DFT results

Q: What does B2GP-PLYP-D3(BJ)//ωB97X-D3(BJ) give for gaseous EtSH (name: ethanethiol)?
A: The vertical ionization energy is 9.20 eV and the adiabatic ionization energy is 9.12 eV.

Task: estimate the B2GP-PLYP-D3(BJ)//ωB97X-D3(BJ) result for gaseous Ru(EtCp)Et(CO) (name: carbonyl(ethyl)(ethylcyclopentadienyl)ruthenium) (remark: not checked against measurements).
Answer: vertical ionization energy 7.56 eV, adiabatic ionization energy 7.03 eV, adiabatic electron affinity (the anion is rearranged) 0.66 eV and anion vertical detachment energy (the anion is rearranged) 1.75 eV

Task: estimate the ωB97M-V//ωB97X-D3(BJ) result for gaseous FeO (name: iron monoxide) (remark: the double hybrid and the other functionals disagree).
Answer: vertical ionization energy 8.67 eV and adiabatic ionization energy 8.66 eV

Q: What does B2GP-PLYP-D3(BJ)//ωB97X-D3(BJ) give for gaseous Ga(SMe)3 (name: tris(methanethiolato)gallium) (remark: not checked against measurements)?
A: The vertical ionization energy is 8.90 eV, the adiabatic ionization energy is 8.58 eV, the adiabatic electron affinity is 0.77 eV and the anion vertical detachment energy is 2.00 eV.

Q: What does ωB97M-V//ωB97X-D3(BJ) give for gaseous RuOBr2 (name: dibromooxoruthenium) (remark: not checked against measurements; a ground state's spin is unsure)?
A: The vertical ionization energy is 9.68 eV, the adiabatic ionization energy is 9.62 eV, the vertical electron affinity is 2.89 eV and the adiabatic electron affinity is 3.18 eV.

Task: estimate the PBE0-D3(BJ)//ωB97X-D3(BJ) result for gaseous InMe2Et (name: ethyldimethylindium) (remark: not checked against measurements).
Answer: vertical ionization energy 8.41 eV, adiabatic ionization energy 7.43 eV, adiabatic electron affinity 0.27 eV and anion vertical detachment energy 0.99 eV

Task: estimate the r2SCAN-D4//ωB97X-D3(BJ) result for gaseous HfOI (name: iodooxohafnium) (remark: not checked against measurements).
Answer: vertical ionization energy 7.56 eV, adiabatic ionization energy 7.49 eV and adiabatic electron affinity 1.70 eV

Task: estimate the ωB97M-V//ωB97X-D3(BJ) result for gaseous GaCl(OH)2 (name: chlorodihydroxogallium) (remark: not checked against measurements).
Answer: vertical ionization energy 11.91 eV, adiabatic ionization energy 11.02 eV, adiabatic electron affinity 1.07 eV and anion vertical detachment energy 2.52 eV

Task: estimate the CCSD(T)//ωB97X-D3(BJ) result for gaseous C2H3F (name: fluoroethylene).
Answer: vertical ionization energy 10.68 eV and adiabatic ionization energy 10.30 eV

Q: What does PBE0-D3(BJ)//ωB97X-D3(BJ) give for gaseous Mo(OMe) (name: methoxomolybdenum) (remark: not checked against measurements)?
A: The vertical ionization energy is 7.37 eV, the adiabatic ionization energy is 7.17 eV, the vertical electron affinity is 0.44 eV, the adiabatic electron affinity is 0.50 eV and the anion vertical detachment energy is 0.51 eV.

Task: estimate the ωB97M-V//ωB97X-D3(BJ) result for gaseous Ti(tBu)Cl3 (name: (tert-butyl)trichlorotitanium) (remark: not checked against measurements).
Answer: vertical ionization energy 9.28 eV, vertical electron affinity 1.81 eV, adiabatic electron affinity 2.38 eV and anion vertical detachment energy 2.75 eV

Task: estimate the r2SCAN-D4//ωB97X-D3(BJ) result for gaseous SiH(NMe2) (name: (dimethylamido)hydridosilicon) (remark: not checked against measurements).
Answer: vertical ionization energy 8.16 eV and adiabatic ionization energy 7.81 eV

Q: What does B2GP-PLYP-D3(BJ)//ωB97X-D3(BJ) give for gaseous Ni(O2CH)2 (name: bis(formato)nickel) (remark: not checked against measurements; a ground state's spin is unsure; an electronic state is unsure)?
A: The vertical ionization energy is 11.38 eV.

Q: What does B2GP-PLYP-D3(BJ)//ωB97X-D3(BJ) give for gaseous Si(SH)3 (name: tris(sulfanyl)silicon) (remark: not checked against measurements)?
A: The vertical ionization energy is 7.69 eV, the adiabatic ionization energy is 6.64 eV, the vertical electron affinity is 1.35 eV, the adiabatic electron affinity is 2.21 eV and the anion vertical detachment energy is 3.06 eV.

Task: estimate the r2SCAN-D4//ωB97X-D3(BJ) result for gaseous SrCp2 (name: bis(cyclopentadienyl)strontium) (remark: not checked against measurements).
Answer: vertical ionization energy 7.33 eV, adiabatic ionization energy 7.10 eV, adiabatic electron affinity 0.40 eV and anion vertical detachment energy 0.48 eV

Q: What does CCSD(T)//ωB97X-D3(BJ) give for gaseous AsI (name: arsenic monoiodide) (remark: not checked against measurements)?
A: The vertical ionization energy is 8.37 eV, the adiabatic ionization energy is 8.38 eV and the adiabatic electron affinity is 1.50 eV.

Task: estimate the PBE0-D3(BJ)//ωB97X-D3(BJ) result for gaseous POF2 (name: difluorooxophosphorus) (remark: not checked against measurements).
Answer: vertical ionization energy 11.54 eV, adiabatic ionization energy 10.17 eV, vertical electron affinity 2.29 eV, adiabatic electron affinity 3.12 eV and anion vertical detachment energy 3.76 eV

Task: estimate the r2SCAN-D4//ωB97X-D3(BJ) result for gaseous SnMe(NMe2)3 (name: tris(dimethylamido)(methyl)tin) (remark: not checked against measurements).
Answer: vertical ionization energy 6.83 eV, adiabatic ionization energy 6.68 eV, adiabatic electron affinity 0.33 eV and anion vertical detachment energy 1.45 eV

Task: estimate the B2GP-PLYP-D3(BJ)//ωB97X-D3(BJ) result for gaseous In(SiH3) (name: (silyl)indium) (remark: not checked against measurements).
Answer: vertical ionization energy 7.39 eV, adiabatic ionization energy 7.08 eV, vertical electron affinity 0.60 eV, adiabatic electron affinity 0.67 eV and anion vertical detachment energy 0.70 eV

Task: estimate the CCSD(T)//ωB97X-D3(BJ) result for gaseous SbH2(OMe) (name: dihydrido(methoxo)antimony) (remark: not checked against measurements).
Answer: vertical ionization energy 9.83 eV, adiabatic ionization energy 9.03 eV, adiabatic electron affinity 0.03 eV and anion vertical detachment energy 0.47 eV

Q: What does ωB97M-V//ωB97X-D3(BJ) give for gaseous SnMe2F (name: fluorodimethyltin) (remark: not checked against measurements)?
A: The vertical ionization energy is 8.06 eV, the adiabatic ionization energy is 7.07 eV, the vertical electron affinity is 1.48 eV, the adiabatic electron affinity is 2.12 eV and the anion vertical detachment energy is 2.49 eV.

Q: What does PBE0-D3(BJ)//ωB97X-D3(BJ) give for gaseous ScCl3(CO) (name: carbonyltrichloroscandium) (remark: not checked against measurements)?
A: The vertical ionization energy is 10.87 eV, the adiabatic ionization energy is 10.43 eV, the vertical electron affinity is 1.32 eV, the adiabatic electron affinity is 2.08 eV and the anion vertical detachment energy is 2.76 eV.

Q: What does PBE0-D3(BJ)//ωB97X-D3(BJ) give for gaseous ZnEt(nPr) (name: ethyl(propyl)zinc)?
A: The vertical ionization energy is 8.34 eV.

Task: estimate the r2SCAN-D4//ωB97X-D3(BJ) result for gaseous TiOCl (name: chlorooxotitanium) (remark: not checked against measurements).
Answer: vertical ionization energy 8.41 eV, adiabatic ionization energy 7.83 eV, vertical electron affinity 1.50 eV and adiabatic electron affinity 1.63 eV